Computed values

PBEsol run on ThCr2Si2-type ScCo2Si2 finished: phonon-limited resistivity at 300 K along the best direction = 10.56 μΩ cm, ratio of the highest to the lowest resistivity by direction = 2.14, resistivity at 300 K of a square wire 8 nm wide = 20.1 μΩ cm
GW (G₀W₀@r2SCAN) run on tetragonal HgCdSiTe4 (space group I-4) finished: calculated band gap = 1.88 eV
Boltzmann equation in PET-MAD (on a structure that the potential relaxed and DFT didn't) run on hexagonal NaS (space group P-6m2), temperature: 300 finished: free path beyond which half of the heat is carried at 300 K by the Boltzmann equation in a learned potential = 5.8 nm
r2SCAN run on Ca3PbS (space group Pm-3m) finished: net magnetic moment = 0.00 μB/atom